Formula; Symmetry; System; Theory; Remark; Result
Au2InAl3; Fmm2, no. 42; -; MACE-MPA-0 (machine-learned potential); -; bulk modulus K 85 GPa
Ge2SiN4; Pm, no. 6; -; DFT-PBE; doubtful; directionally averaged hole effective mass (harmonic mean) 1.543 m0
HfTaN; Pm, no. 6; Pm chemical order, 42% hetero-pairs; MACE-MPA-0 (machine-learned potential); -; enthalpy of formation -1.09 eV per atom
CoNi2GeSi2; Pm, no. 6; +3% biaxial strain parallel to (001), zero out-of-plane strain; DFT-PBEsol; -; "DOS within ~0.4 eV of EF 0.301 states/eV per atom; strain energy 26.07 meV atom⁻¹; average of the two in-plane principal stresses (tension taken as positive) 11.12 GPa"